At the r²SCAN level, Sn2Mo3V3 (No. 155) shows a nearest-neighbour V–Mo distance of 2.50 Å and a nearest-neighbour V–Sn distance of 2.76 Å. According to r²SCAN, Ga4Cu4Sc3 (No. 71) has a reflectance at 450 nm of 51 %, a reflectance at 550 nm of 52 %, a reflectance at 633 nm of 54 % and a reflectance at 650 nm of 54 %. According to r²SCAN, Ni3FeCa2As4 (No. 115) (remark: metallic, and in good metals electrons carry most of the heat) has a K/G of 2.40, a longitudinal wave velocity of 5.07 km s⁻¹, a transverse speed of sound of 2.62 km s⁻¹, an average speed of sound of 2.94 km s⁻¹, a θ_Debye of 344 K and a minimum phonon thermal conductivity of 0.89 W/mK. According to r²SCAN, Cu2La2O5 (No. 55) has a slope of Eg versus pressure of -10.9 meV/GPa, a calculated volumetric deformation potential of the energy gap of 1.47 eV, a log-log slope of magnetic moment versus volume of 0.26 and a hydrostatic bulk modulus of 135 GPa. According to r2SCAN+rVV10, NaCs2P7 (No. 14) has a closest P–P contact distance of 2.13 Å, a nearest-neighbour Na–P distance of 2.89 Å and a nearest-neighbour Cs–P distance of 3.52 Å. At the r²SCAN level, NiFe2Ge2 (No. 51) shows a number of electrons in occupied 4p states per Ge atom of 3.0 and a centre of gravity of the occupied Ge 4p states with respect to the Fermi energy of -4.07 eV. According to r2SCAN+rVV10, Ti2K6OS6 (No. 14) has an effective electron mass in the b direction of 4.4 m_e, an electron effective mass along c of 4.9 m_e and an effective electron mass along a* of 11 m_e. At the r²SCAN level, Zn6PdBa2 (No. 164) shows a resistivity–mean free path product along the worst axis of 16.8 ×10⁻¹⁶ Ω m².